Computed values

decomposition of chemisorbed or physisorbed CHN(CH)CH₂CHN to surface-bound CHN(CH)CHCHN and H on Co/Si-terminated CoSi₂(110) by harmonic transition-state theory on r2SCAN+rVV10//rev-vdW-DF2 (remark: the same calculation in rev-vdW-DF2 missed its lab check on barriers) => log10(k1/s⁻¹), forward step, T = 200 °C 4.4, log10(k1/s⁻¹), forward step, T = 300 °C 5.9, log10(k1/s⁻¹), forward step, T = 400 °C 7.1, log₁₀(k_−1/s⁻¹), reverse step, per site with θ = 1 for each reacting adsorbate, T = 300 °C 3.3
YAG (YAG) (Ia3̄d, no. 230), As incorporated on the O sublattice (As_O) by DD-RSH-CAM => nearest-neighbour As–O distance, charge state +7 1.69 angstrom, As off-site displacement, q = +7 2.00 angstrom
anatase (titanium dioxide), Co incorporated on the Ti sublattice (Co_Ti), +1 charge state, spin-1, near-Cs symmetry by PBEsol on HSE06 geometries (remark: a lower, rearranged state exists; another electronic state than HSE06's) => N↑ − N↓ summed over all Co atoms 1.05 electrons, N↑ − N↓ summed over all O atoms 0.95 electrons, N↑ − N↓ summed over all Ti atoms -0.01 electrons
amorphous In-Zn oxide (In:Zn = 1:2), In atom (bonded to 5 O; to 6 O without the defect; 3.80 Å from the defect) at interstitial H (charge -1; as H on metal; nearest metals Zn at 1.7 Å, Zn at 1.8 Å, In at 2.9 Å, Zn at 3.0 Å and Zn at 3.2 Å) by r2SCAN (remark: such values missed their lab check, which had only other elements; a learned potential made the glass; usually not the lowest form at this charge) => ¹¹⁵In NMR quadrupolar coupling parameter C_Q 139 MHz, ηQ 0.78
bare β-Si₃N₄ (101̄0) surface, Si atom (in Cl2Si; bonded to 2 Cl, and to 2 N of the surface) of reacted SiCl4 (split into Cl2Si (on N) and 2 × Cl (on Si)), θ = 0.76 nm⁻² by PBEsol ΔSCF on r2SCAN+rVV10 geometries (remark: not checked against measurements; other products may be lower) => Si 2p3/2 binding energy shift relative to Si bonded to 4 Cl in gas-phase SiCl₄ -1.66 eV
amorphous In-Ga-Zn-O (In:Ga:Zn = 3:2:1), H atom (of a hydroxyl; nearest O at 1.054 and 1.40 Å; its O has Ga at 1.86 Å (which has 5 O), Ga at 2.02 Å (5 O)) at an O vacancy with two H 2.1 and 4.1 Å away (charge +2; as one H on metal and a hydroxyl; the missing O was bonded to 1 In and 2 Ga; the metals nearest to the vacant site are Ga at 2.4 Å, In at 2.5 Å, Ga at 2.6 Å, In at 3.2 Å and In at 3.3 Å) by HSE06 on r2SCAN geometries (remark: such values missed their lab check, which had only other elements; a learned potential made the glass) => ²H quadrupole coupling constant C_Q 0.096 MHz, ηQ 0.13
amorphous gallium-zinc oxide (2:1 Ga:Zn), Ga atom (bonded to 4 O at 1.82 to 1.86 Å) (the 4th highest in coupling of 4 such), sample 8, generated by quenching, no defect introduced by r2SCAN (remark: such values missed their lab check; a learned potential made the glass) => quadrupole interaction constant C_Q of the ⁷¹Ga nucleus -14.6 MHz, ηQ 0.59
cubic gallium phosphide (F4̄3m, no. 216), interstitial H at the core of the pure-edge Lomer dislocation with P core atoms, Burgers vector 1/2⟨110⟩, line along ⟨110⟩, glide plane (001), core structure: 5/7 ring, one defect per 15.4 Å of line by dielectric-dependent r2SCAN hybrid on r2SCAN geometries (remark: the same calculation in r2SCAN missed its lab check in Si; may be much too strong, as the cell's other dislocations add to the shear; includes the potential of a charged line, which depends on the cell; the crystal between the cell's cores is strongly sheared) => defect–dislocation binding energy at midgap EF, q = -1 at the core and q = +1 in the bulk, positive for attraction 1.26 eV
zinc blende Si₀.₅Ge₀.₅, Ga incorporated on the Si sublattice adjacent to interstitial H (Ga_Si–Hᵢ), ordered compound, not a random alloy, M_tot(q = -1) = 1 μB, M_tot(q = -2) = 0 μB, q = -1 in a local, not global, energy minimum by HSE06 + one-dimensional multiphonon theory (remark: one charge is never the lowest (negative U); the pair isn't bound at some charges; depends on the cell's size; from an extrapolated curve; other routes probably dominate; such values missed their lab check badly, and real capture can be far faster) => hole capture cross section by direct multiphonon emission at 300 K for the defect in charge state -2 6.3e-18 cm², hole capture cross section by direct multiphonon emission at 150 K for the defect in charge state -2 1.4e-19 cm², hole capture cross section by direct multiphonon emission at 450 K for the defect in charge state -2 7.1e-17 cm², nonradiative hole capture coefficient at 300 K, direct multiphonon emission, for a centre initially in charge state -2 1.1e-10 cm³/s, Ea(σp) near 300 K, q = -2 before capture 0.16 eV
hydroxylated α-Al₂O₃(0001) surface with 15.3 bridging OH groups per nm², C atom (in a molecule with no bond to the surface; bonded to 3 H and C; one of 6 alike) of intact adsorbed W(NtBu)2(NMe2)2, θ = 0.73 nm⁻² by r2SCAN ΔSCF on r2SCAN+rVV10 geometries (remark: not checked against measurements) => core-level C 1s binding-energy shift (relative to C bonded to 3 H and C in gaseous W(NtBu)2(NMe2)2) -0.76 eV, initial-state part of the C 1s shift (relative to C bonded to 3 H and C in gaseous W(NtBu)2(NMe2)2) 0.01 eV, final-state (screening) part of the C 1s shift (relative to C bonded to 3 H and C in gaseous W(NtBu)2(NMe2)2) -0.77 eV
wurtzite GaN (P63mc), Mg on Ga's site next to a vacancy of Ga, net spin 2 μB at charge 0 and 3 μB at charge -1, in a metastable form at charge 0 by DD-r2SCAN (remark: may be a broken-symmetry spin state; the spin is unsure; such values missed their lab check) => Eem^vert (e⁻ capture, initial q = 0) 1.85 eV, vertical photoionisation energy for electron release from charge state -1 2.90 eV, classical (Franck-Condon) emission energy for radiative hole capture at charge -1 0.79 eV, vertical optical ionization energy, hole to the valence band, initial charge state 0 1.84 eV
Zn and Ti co-doped wurtzite GaN (16.7% and 16.7% of cation sites, respectively), (0001) layer under equibiaxial strain of +2%, one Ga₃₂Zn₈Ti₈N₄₈ special quasi-random cell, domain-wall-free polarity inversion through the h-BN-like layered structure by r2SCAN+rVV10 => mean anion shift relative to the cation sublattice 1.175 angstrom, path-averaged effective charge of an anion -3.08 e
amorphous In-Ga oxide (In:Ga = 1:5), In atom (bonded to 6 O; 2.40 Å from the defect) at interstitial H (charge +1; as a hydroxyl; nearest metals Ga at 2.3 Å, In at 2.4 Å, Ga at 2.5 Å, In at 2.7 Å and Ga at 2.8 Å) by HSE06 on r2SCAN geometries (remark: such values missed their lab check, which had only other elements; a learned potential made the glass; the sign means little, as η is near 1) => ¹¹⁵In NMR quadrupolar coupling parameter C_Q -246 MHz
reaction AlH2(EtCp)* → AlH2* + (EtCp)* on Al/Ru-terminated RuAl(110) by r2SCAN+rVV10//rev-vdW-DF2 (remark: the same calculation in rev-vdW-DF2 missed its lab check; an adsorbate's ring lies on the surface, and has nearly left its metal; close to its periodic image, so may depend on the cell's size; the barrier may be too low, as DFT didn't follow the whole path; the slab's lower magnetic state isn't used) => activation barrier relative to the adsorbed reactant 1.16 eV
surface reaction of acac ligands with adsorbed H₂O to adsorbed Hacac and OH on Ir(100), Hacac: acetylacetone (enol), acac: acetylacetonate by harmonic transition-state theory on rev-vdW-DF2 (remark: this method missed its lab check on barriers) => log10 k_fwd (s⁻¹ per site, unit coverages) at 200 °C 6.0, log10 k_fwd (s⁻¹ per site, unit coverages) at 300 °C 6.8, log10 k_fwd (s⁻¹ per site, unit coverages) at 400 °C 7.4, log₁₀(k_−1/s⁻¹), reverse step, per site with θ = 1 for each reacting adsorbate, T = 300 °C 6.1
HfSi(210) surface reaction SiH₃Cl* → SiH₃* + Cl* (Si-terminated slab, cell edges b < c < a) by RPBE//rev-vdW-DF2 (remark: not checked against measurements) => ΔE_rxn (species adsorbed separately) -0.52 eV
step cyclo[CH(SiH)CHCHCHCH]* → (C5H5)* + SiH* on Si/Ti-terminated C54-TiSi₂(131) (axes a < b < c) by r2SCAN+rVV10//rev-vdW-DF2 (remark: the same calculation in rev-vdW-DF2 missed its lab check) => activation barrier relative to the adsorbed reactant 0.15 eV
4H-SiC (P63mc), As on Si's site next to P on Si's site, 4H polytype, charge 0, on the Si site with 4 C at 1.88 to 1.89 Å and the Si site with 4 C at 1.89 to 1.90 Å by r2SCAN (remark: such values missed their lab check) => initial-state Si 2p core-level binding-energy shift relative to the perfect crystal, averaged over 2 atoms 4.0 Å from the defect center 0.04 eV, initial-state Si 2p core-level binding-energy shift relative to the perfect crystal, averaged over 2 atoms 4.1 Å from the defect center 0.04 eV, initial-state chemical shift of the silicon 2p binding energy for one atom 4.5 Å from the centre of the defect, referenced to the perfect lattice 0.03 eV, initial-state chemical shift of the silicon 2p binding energy for one atom 5.5 Å from the centre of the defect, referenced to the perfect lattice -0.24 eV
cubic SiC (3C, F-43m) with 3.12% of the carbon atoms replaced by cadmium (1.5×10²¹ cm⁻³), non-SOC calculation, ordered array of neutral impurities, host at its undoped r2SCAN lattice constants by HSE06 on r2SCAN geometries (remark: not checked against measurements) => Cd character at the bottom of the conduction band 5.4 %, conduction band edge spin splitting (minority minus majority) 0.033 eV
MoCl₄ on the (321) surface of molybdenum precovered with 7.2 CH₃ species per nm², cell cross-section 1.11 nm^2 by rev-vdW-DF2 (remark: the layer rearranges into a higher form than its reference, and a lower one may exist; an adsorbed state may be short-lived; the search may have missed a lower arrangement of the layer) => shortest bond from adsorbate Mo to surface Mo 2.64 angstrom, shortest Cl–Mo bond length between adsorbate and surface 2.42 angstrom, longest molybdenum-chlorine bond length in the adsorbate 2.58 angstrom
FeSi-type ruthenium monosilicide (P2₁3, no. 198), interstitial Mn (Mnᵢ), under the most favourable growth conditions for the dopant, Δμ_Mn = -0.42 eV relative to the elemental phase by r2SCAN with HSE06 band edges (remark: an unsure finite-size correction; a lower state may be missing; the defect may not keep this charge in a larger cell; not checked against measurements) => defect formation energy at the valence band maximum (q = +4) 4.54 eV
the reaction SiHF* → SiF* + H* on Pt(111) by rev-vdW-DF2 (remark: this method missed its lab check; the saddle is mainly another motion than the bond's breaking) => activation barrier relative to the adsorbed reactant 0.06 eV
gaseous GeCl3(OEt), name: trichloro(ethoxy)germane by G0W0@ωB97X-D3(BJ)//ωB97X-D3(BJ) => binding energy of the occupied level numbered 1 from the HOMO, degenerate sets counted once 11.4 eV, binding energy of the occupied level numbered 2 from the HOMO, degenerate sets counted once 11.9 eV, binding energy of the occupied level numbered 3 from the HOMO, degenerate sets counted once 12.2 eV, binding energy of the occupied level numbered 4 from the HOMO, degenerate sets counted once 12.7 eV, binding energy of the occupied level numbered 5 from the HOMO, degenerate sets counted once 13.0 eV, binding energy of the occupied level numbered 6 from the HOMO, degenerate sets counted once 13.7 eV
rutile SnO2 (P42/mnm), Ga on Sn's site next to In on Sn's site, charge -1, spin 1/2, about Cs symmetry, nucleus: Ga with 6 O at 1.91 to 2.13 Å, part of the defect, 2.13 Å from the atom with the most spin by r2SCAN on HSE06 geometries => CQ(⁶⁹Ga) -7.68 MHz, net unpaired spin inside the atomic Voronoi polyhedron -0.008 electrons
In and Gd co-doped wurtzite AlN (4.17% and 4.17% of cation sites, respectively), zero stress, one Al₄₄In₂Gd₂N₄₈ SQS supercell, coherent switching path through the planar layered-hexagonal structure by r2SCAN+rVV10 => mean anion shift relative to the cation sublattice 1.184 angstrom, path-averaged effective charge of an anion -2.97 e
a-SiO₂ at a surface coverage of 4.1 OH/nm², reaction O-H* + (O)2Zr(NEtMe)2* → (O)3Zr(NEtMe)* + HNEtMe (later ligand exchange; following O-H* + Zr(NEtMe)4 → O-Zr(NEtMe)3* + HNEtMe and then O-H* + O-Zr(NEtMe)3* → (O)2Zr(NEtMe)2* + HNEtMe; the grafted Zr is bonded to two O of the surface), slab area 1.45 nm² per cell by HSE06-D3(BJ)//r2SCAN+rVV10 (remark: not checked against measurements; one patch of a glass that a learned potential made) => ΔE (reaction, separated products, best site found) 0.28 eV
wurtzite aluminum nitride (P6₃mc, no. 186), Ca incorporated on the Al sublattice adjacent to Hf incorporated on the Al sublattice (Ca_Al–Hf_Al), charge 0, atom: N with 2 Al at 1.85 Å, 1 Hf at 1.98 Å and 1 Ca at 2.23 Å, 2.0 Å from the defect by HSE06 ΔSCF on r2SCAN geometries (remark: such values missed their lab check) => ΔBE(N 1s) vs. defect-free bulk -0.47 eV
InAl3P4 (P-43m), interstitial Ru, an ordered alloy by DD-RSH-CAM (remark: a lower state may be missing; a charge may not be stable; a further charge may be stable; this method missed its lab check) => lowest stable charge state -2 e
bixbyite scandium oxide, vacant O site (Va_O), net magnetization 0 μB (q = +2), 1 μB (q = +1) by DD-r2SCAN (remark: such values missed their lab check) => luminescence band width at 0 K for capture of an electron by the defect with charge +2 0.58 eV, spectral width of the emission at T = 0 K (h⁺ capture, initial q = +1) 0.59 eV
zinc-blende GaAs (F-43m), Hf on Ga's site, neutral, 1 unpaired electron by HSE06 (partly with r2SCAN force constants) + T-matrix (remark: not checked against measurements; leaves out scattering by the defect's spin or reorientation; from a small supercell, whose images affect the defect strongly; the force constants are rough) => lowest phonon resonance frequency (sharp or broad resonance) in the scattering phase shifts 1.5 THz
Ti at the coincidence interface of Ir(111) with cubic (3C) SiC(111) terminated by Si, areal solute density 1/0.77 nm⁻², commensurate 4:3 surface cells, θ = 30°, ε(SiC) = 1.9%, 1.9% by r2SCAN (remark: not checked against measurements; an idealized interface, with no sites tried inside the SiC) => minimum segregation energy over all sites, relative to a substitutional site in bulk Ir (negative if bound) -0.19 eV
SrTiO₃/SrZrO₃ superlattice (perovskite structure, (110) orientation), 2/2 cation-layer sequence, fully relaxed, Pc symmetry, pseudocubic axes ordered a ≤ b by r2SCAN+rVV10 (remark: not checked against measurements; omits the quantum motion that keeps real SrTiO3 non-polar) => avg. Ti polar shift ∥ a 0.008 angstrom, polar displacement parallel to b averaged over titanium sites 0.008 angstrom, average c-axis polar displacement of titanium atoms 0.154 angstrom